Calculated properties

| compound | case | method | remark | result |
|---|---|---|---|---|
| decomposition of adsorbed SiHN(C(CH3)(NCH(CH3)2))(CH(CH3)2) to adsorbed SiN(C(CH3)(NCH(CH3)2))(CH(CH3)2) and an adsorbed hydrogen atom on the Ni/Si-terminated (111) surface of NiSi | - | optB88-vdW//rev-vdW-DF2 | the same calculation in rev-vdW-DF2 missed its lab check; the surface itself rearranges | forward barrier E_a,fwd, referenced to the adsorbed reactant 0.06 eV |
| elementary step cyclo[C(CH2CH3)CH2CH2CH2CHCH]* → cyclo[C(CH2CH3)CH2CH2CHCHCH]* + H* on the Ru(10-11) surface | - | rev-vdW-DF2 | this method missed its lab check | forward barrier E_a,fwd, referenced to the adsorbed reactant 0.09 eV |
| bond scission of adsorbed COH that gives CO* and H* on rhodium (211) | - | rev-vdW-DF2 | this method missed its lab check | forward barrier E_a,fwd, referenced to the adsorbed reactant 0.30 eV |
| cyclo[CCCH2CH2CHCCH2CH]* → CCH2CH2CHCCH2CHC* on Ir(211) | - | RPBE//rev-vdW-DF2 | - | forward barrier E_a,fwd, referenced to the adsorbed reactant 0.87 eV |
| CH3N(CH)CH(a) → CH3NCH(a) + CH(a) on the molybdenum (110) surface | - | rev-vdW-DF2 | this method missed its lab check | forward barrier E_a,fwd, referenced to the adsorbed reactant 0.66 eV |
| the reaction Mo(CH3NCH2)* → Mo* + CH3NCH2* on Mo/N-terminated β-Mo2N(001) | - | rev-vdW-DF2 | this method missed its lab check; the barrier may be too low, as DFT didn't follow the whole path | forward barrier E_a,fwd, referenced to the adsorbed reactant 0.70 eV |
| surface reaction SiI3CH3(a) → SiI2CH3(a) + I(a) on the Si termination of hexagonal MoSi2(10-11) | - | r2SCAN+rVV10//rev-vdW-DF2 | the same calculation in rev-vdW-DF2 missed its lab check; the surface itself rearranges | forward barrier E_a,fwd, referenced to the adsorbed reactant 0.34 eV; transition-state energy referenced to the vapor-phase reactant -0.38 eV |
| the reaction IrHF5* → IrF5* + H* on Al/Ir-terminated IrAl(110) | - | RPBE//rev-vdW-DF2 | - | forward barrier E_a,fwd, referenced to the adsorbed reactant 0.09 eV |
| elementary step cyclo[CH(SiH)CHCHCHCH]* ⟶ cyclo[CH(Si)CHCHCHCH]* + H* on the Si-terminated (111) facet of TiSi2 in the C54 structure | - | rev-vdW-DF2 | this method missed its lab check | forward barrier E_a,fwd, referenced to the adsorbed reactant 0.48 eV |
| the reaction (Cp)* → CHCHCHCHCH* on Si-terminated NiSi2(111) | - | RPBE//rev-vdW-DF2 | - | forward barrier E_a,fwd, referenced to the adsorbed reactant 1.88 eV |
| reaction Co(tmeda)Cl* → CoCl* + tmeda* on Si-terminated CoSi2(111) | tmeda: tetramethylethylenediamine | optB88-vdW//rev-vdW-DF2 | the same calculation in rev-vdW-DF2 missed its lab check; only an estimate, as no saddle converged | forward barrier E_a,fwd, referenced to the adsorbed reactant 0.22 eV |
| TaCl3_ads → TaCl2_ads + Cl_ads on aluminum-terminated Al3Ta(110) | - | rev-vdW-DF2 | this method missed its lab check | forward barrier E_a,fwd, referenced to the adsorbed reactant 0.36 eV; transition-state energy referenced to the vapor-phase reactant -3.60 eV |
| the reaction CH3C(CH)CH2* → CH3C(CH)CH* + H* on Al/Ni-terminated NiAl(110) | - | optB88-vdW//rev-vdW-DF2 | the same calculation in rev-vdW-DF2 missed its lab check | forward barrier E_a,fwd, referenced to the adsorbed reactant 0.67 eV |
| the reaction CH3C(CH2)CH2* → tmm* + H* on Si-terminated tetragonal WSi2(112) | tmm: trimethylenemethane | r2SCAN+rVV10//rev-vdW-DF2 | the same calculation in rev-vdW-DF2 missed its lab check | forward barrier E_a,fwd, referenced to the adsorbed reactant 1.07 eV |
| bond scission of adsorbed BHF2 that gives BHF* and F* on tungsten (110) | - | RPBE//rev-vdW-DF2 | - | forward barrier E_a,fwd, referenced to the adsorbed reactant 0.22 eV; transition-state energy referenced to the vapor-phase reactant -0.37 eV |
| bond scission of adsorbed NH2N that gives NHN* and H* on copper (111) | - | RPBE//rev-vdW-DF2 | - | forward barrier E_a,fwd, referenced to the adsorbed reactant 1.40 eV |
| the reaction Al(N(CH3)2)(acac)* → Al(N(CH3)2)* + acac* on Al/Sc-terminated Al3Sc(111) | acac: acetylacetonate | RPBE//rev-vdW-DF2 | DFT didn't follow the whole path | forward barrier E_a,fwd, referenced to the adsorbed reactant 1.34 eV |
| reaction OH* → H* + O* on Si-terminated ZrSi2(021) (axes c < a < b) | - | RPBE//rev-vdW-DF2 | - | forward barrier E_a,fwd, referenced to the adsorbed reactant 1.17 eV |
| CNH2_ads → CNH_ads + H_ads on silicon-terminated Mo3Si(110) | - | r2SCAN+rVV10//rev-vdW-DF2 | the same calculation in rev-vdW-DF2 missed its lab check | forward barrier E_a,fwd, referenced to the adsorbed reactant 1.19 eV |
| the reaction SiI2CH2CHCH2* → SiICH2CHCH2* + I* on Si-terminated IrSi(011) (axes b < a < c) | - | rev-vdW-DF2 | this method missed its lab check; the saddle has no imaginary mode on a rigid slab | forward barrier E_a,fwd, referenced to the adsorbed reactant 0.09 eV |
| dissociation of adsorbed HF into adsorbed F and H on the Ni-terminated δ-Ni2Si(100) surface (lattice parameters b < a < c) | - | RPBE//rev-vdW-DF2 | - | forward barrier E_a,fwd, referenced to the adsorbed reactant 0.64 eV; transition-state energy referenced to the vapor-phase reactant 0.58 eV |